Ba4Nb2TeO12 [R3m] / DFT (r2SCAN) / valence-band separation E_v1 − E_v2 0.00 eV
Tl5IBr4 [I4/mmm, #139] / r²SCAN+rVV10 / average Tl Bader charge 0.65 e / average I Bader charge -0.56 e / average Br Bader charge -0.68 e